First-principles data

According to r2SCAN, NbNi2 (I4/mmm, no. 139) has a C11 of 271 GPa, a C12 of 221 GPa, a C13 of 147 GPa, a C33 of 392 GPa, a C44 of 76.0 GPa and a C66 of 128 GPa.